DFT results

cubic TlBr3 [#214] | r2SCAN+rVV10 | formation energy from the elements -0.5 eV per atom; vs measured: TlBr3 (phase not stated): formation enthalpy = -247 kJ/mol (298 K)
Heusler Cu2TiIn [Fm-3m] | r2SCAN | formation energy from the elements -0.2 eV per atom
hexagonal ScOsGe [#189] | r2SCAN | formation energy from the elements -0.7 eV per atom
Sc2VReC4 [P-6m2] | r2SCAN | formation energy from the elements -0.5 eV per atom
cubic NaSbF6 [#225] | r2SCAN | formation energy from the elements -2.7 eV per atom; vs measured: formation enthalpy = -2.669 eV/atom (298 K)
cubic Be5Al [#216] | PBE | formation energy from the elements 0.1 eV per atom
tetragonal OsAl2 [#139] | r2SCAN+rVV10 | formation energy from the elements -0.6 eV per atom
PtIBr [P21/c] | r2SCAN+D4 | formation energy from the elements -0.2 eV per atom
CaLu2Ag2S5 [Cm] | r2SCAN | formation energy from the elements -1.7 eV per atom
cubic GdAu2Al [#225] | r2SCAN | formation energy from the elements -0.7 eV per atom
orthorhombic Na3In2Bi2Sb [#63] | r2SCAN+rVV10 | formation energy from the elements -0.3 eV per atom
orthorhombic SrLuCuTe3 [#62] | HSE06 | formation energy from the elements -1.4 eV per atom
LaAu2 [Fd-3m] | PBE | formation energy from the elements -0.6 eV per atom
monoclinic Pb3(AsO4)2 [#5] | PBE | formation energy from the elements -1.3 eV per atom; vs measured: Pb3(AsO4)2 (phase not stated): formation enthalpy = -1780.2 kJ/mol (single crystal, 298.15 K)
BaReO3Cl3 [P21] | r2SCAN+rVV10 | formation energy from the elements -2.0 eV per atom
BaHgCrF4 [I-4m2] | r2SCAN+U | formation energy from the elements -2.8 eV per atom
orthorhombic Mg3CrN4 [#62] | r2SCAN | formation energy from the elements -0.8 eV per atom
tetragonal KCl3 [#123] | r2SCAN | formation energy from the elements -1.1 eV per atom
monoclinic NH4WCl4 [#5] | r2SCAN+rVV10 | formation energy from the elements -0.8 eV per atom
rhombohedral Cs4SnCl6 [#167] | r2SCAN+rVV10 | formation energy from the elements -2.0 eV per atom
rhombohedral TbB3O6 [#146] | PBE | formation energy from the elements -2.7 eV per atom
hexagonal SrHg2F6 [#174] | r2SCAN+rVV10 | formation energy from the elements -2.5 eV per atom
monoclinic CoRhCl6 [#5] | r2SCAN+U | formation energy from the elements -0.8 eV per atom
hexagonal CsHgBr3 [#194] | r2SCAN+rVV10 | formation energy from the elements -1.2 eV per atom